We ran RPBE//r2SCAN+rVV10 on the reaction Zr(NMe2)4* → Zr vacancy + Zr(NMe2)4(g) at a top Zr atom (originally bonded to already come out onto the surface, 6.4 Å from its site, and has 6 F) on fluorinated (-111) surface of monoclinic ZrO2 with 18.0 F atoms per nm² (rebuilt surface, 1.33 nm² simulation cell) (remark: not checked against measurements; a state may be metastable; includes a rearrangement of the surface; the surface has many rebuilt forms, and lower ones may exist; the surface is metastable, as it has a lower form) and found that its desorption energy of the volatile etch product is -0.79 eV.